vacant O site in amorphous InGaZnO₄, 168-atom sample no. 2 / DD-PBE0 + transition-state theory with r²SCAN prefactors (remark: a learned potential made the glass; not checked against measurements) / common logarithm of the defect's diffusion coefficient in cm² s⁻¹, charge state +2, 100 °C -17.7 / common logarithm of the defect's diffusion coefficient in cm² s⁻¹, charge state +2, 200 °C -14.4 / common logarithm of the defect's diffusion coefficient in cm² s⁻¹, charge state +2, 300 °C -12.2 / common logarithm of the defect's diffusion coefficient in cm² s⁻¹, charge state +2, 400 °C -10.7